Simulation summary

KGaCl2Br2 (C2/m) was studied in HSE06@PBE, where its calculated smallest direct gap equals 2.814 eV.
Within DFT-PBEsol, a two-dimensional crystal of ordered MoS0.5Se1.5 (under an in-plane biaxial strain of +0.75%) is found to have a mean distance to the nearest neighbour of 2.456 Å, a height between the outermost atoms of 3.359 Å, a shortest distance from S to its first shell of neighbours of 2.393 Å and a longest distance from S to its first shell of neighbours of 2.400 Å.
Within MACE-MPA-0 (machine-learned potential), GdAuSb2 (P4/nmm) (remark: without LO-TO splitting) is found to have a highest zone-center phonon of 128 cm⁻¹.
Within DFT-PBE, SnGeSi2O8 (C2) (+1.5% biaxial strain in the (001) plane) is found to have a lattice constant a of 7.401 Å, a lattice constant b of 7.382 Å, a lattice constant c of 7.326 Å, a density of 3.116 g/cm³, a mean distance to the nearest neighbour of 1.674 Å and a shortest distance from O to its first shell of neighbours of 1.636 Å.